Crystal & Space group & Case & Method & Remark & Result \\
\hline
YVO$_3$ & #14 & - & r2SCAN+U & - & shear modulus 94.7 GPa; Young's modulus 245 GPa; Poisson ratio 0.29; density 5.55 g/cm³; hydrostatic bulk modulus 198 GPa; universal anisotropy index 0.14 \\
Sc$_2$(CN$_2$)$_3$ & #167 & Li$_\text{i}$ center & r2SCAN with HSE06 band edges & further charges may be stable & relaxation energy (hole capture at charge 0) 0.39 eV; mean phonon energy (hole capture at charge 0) 93 meV; lower bound on the Huang Rhys factor (hole capture at charge 0) 4.2; classical barrier to nonradiative capture (hole capture at charge 0) 8.56 eV; emission peak if radiative (hole capture at charge 0) 3.67 eV; emission width at 300 K (hole capture at charge 0) 0.46 eV \\
PuNI & #129 & - & r2SCAN+rVV10 & - & formation energy -1.57 eV per atom \\
SrRhPtGa$_2$ & #119 & - & r2SCAN & - & field gradient Vzz (Pt) 8.80 ×10²¹ V/m²; field gradient's asymmetry (Pt) 0.00 \\
Fe$_2$Pt$_2$Cu$_3$ & #12 & - & r2SCAN & - & field gradient Vzz (Pt) -6.19 ×10²¹ V/m²; field gradient's asymmetry (Pt) 0.74 \\
TiRuRhGa & F-43m & - & HSE06 + SOC & - & undoped carriers of each sign (300 K) 3.9e+18 per cm³; undoped carriers of each sign (900 K) 6.9e+19 per cm³ \\
La$_4$Bi$_3$ & #220 & - & r2SCAN & - & Curie temperature 238 K; mean field temperature 429 K; Curie Weiss temperature 429 K; magnon bandwidth 604 meV \\
CaAgAu$_2$Ga & #119 & - & r2SCAN & - & field gradient Vzz (Au) -25.9 ×10²¹ V/m²; field gradient's asymmetry (Au) 0.14; quadrupole coupling size (Au) 342 MHz; highest NQR line (Au) 172 MHz \\
SnSe/BiTeI heterobilayer & - & - & r2SCAN+rVV10 & unreliable, as it has next to no gap & interface dipole -0.012 eV \\
Ni$_2$GaO$_4$ & #227 & - & r2SCAN+U & - & colour CIELAB (L*) 35; colour CIELAB (a*) 34; colour CIELAB (b*) -2; colour CIELAB (C*) 34 \\
Cs$_4$AgAuI$_2$ & #10 & 197Au Mössbauer spectrum & r2SCAN+rVV10 & - & quadrupole splitting (Au) 0.06 mm/s; field gradient Vzz (Au) 0.50 ×10²¹ V/m²; field gradient's asymmetry (Au) 0.95 \\
Ba$_6$AsN & #12 & - & r2SCAN+rVV10 & - & volume 45.4 Å³ per atom \\
Bi1 F6 K1 Li1 & #163 & - & r2SCAN & - & electron mass (in the ab plane) 7.2 m_e; electron mass (along c) 19 m_e \\
Cs2 Sc2 Te6 U1 & #12 & - & HSE06 & - & calculated band gap 1.77 eV \\
Hg$_2$PaBr$_4$ & #12 & - & r2SCAN+rVV10 & - & field gradient Vzz (Hg) 4.47 ×10²¹ V/m²; field gradient's asymmetry (Hg) 0.41; quadrupole coupling size (Hg) 41.8 MHz; highest NQR line (Hg) 21.5 MHz \\
Br6 Ir1 Mn1 & #162 & 193Ir Mössbauer spectroscopy & r2SCAN+rVV10 & - & quadrupole splitting (Ir) -1.06 mm/s; field gradient Vzz (Ir) -6.87 ×10²¹ V/m²; field gradient's asymmetry (Ir) 0.00 \\